Crystal & Space group & Functional & Formation enthalpy [eV atom⁻¹] & measured \\
\hline
AuAl & #62 & PBEsol & -0.4 & AuAl (phase not stated): formation enthalpy = -18.5 kcal/mol, or -0.401 eV/atom (298 K) \\